DFT results

Calculations on F incorporated on the O sublattice in scandium orthoniobate [No. 30] (4c site (0.19, 0.21, 0.29), most favorable growth conditions for this defect) with r²SCAN with HSE06 band edges (remark: further charges may be stable) yield a formation energy with Fermi level at valence band top (charge +1) of -3.44 eV, a formation energy with Fermi level at valence band top (charge 0) of 0.64 eV and a formation energy with Fermi level at valence band top (charge -1) of 6.09 eV.
With r²SCAN with HSE06 band edges, we obtain for Li on Sr's site in Sr5Ti2N6 [C2/c] (site 8f at 0.04 0.24 0.0, in the growth that favours it most) (remark: further charges may be stable) a formation energy with Fermi level at valence band top (charge 0) of 2.52 eV and a formation energy with Fermi level at valence band top (charge -1) of 2.97 eV.